DFT results

[transition-state theory on RPBE with r2SCAN+rVV10's prefactor] single Mo adatom on a 1-ML pseudomorphic Zn overlayer on Cu(100) (remark: not checked against measurements; the adatom is metastable, as it's lower once it enters or rearranges the surface; the adatom is partly embedded, or the surface buckles under it; probably depends on the cell's size; the added element's arrangement is assumed; the prefactor is assumed, and may be tenfold off): rate per path of exchange with a surface atom (25 °C) = 350000 s⁻¹, rate per path of exchange with a surface atom (100 °C) = 8.1e+06 s⁻¹, rate per path of exchange with a surface atom (250 °C) = 2.9e+08 s⁻¹, rate per path of exchange with a surface atom (400 °C) = 2.1e+09 s⁻¹
[transition-state theory on PBEsol with r2SCAN+rVV10's prefactor] a single Mo adatom on Mo(110) with Pb in a quarter of its top layer (remark: not checked against measurements; the adatom is metastable, as it's lower once it enters or rearranges the surface; the added element's arrangement is assumed; the prefactor is assumed, and may be tenfold off): rate per path of exchange with a surface atom (25 °C) = 2.4e-16 s⁻¹, rate per path of exchange with a surface atom (100 °C) = 1.2e-10 s⁻¹, rate per path of exchange with a surface atom (250 °C) = 0.00038 s⁻¹, rate per path of exchange with a surface atom (400 °C) = 1.5 s⁻¹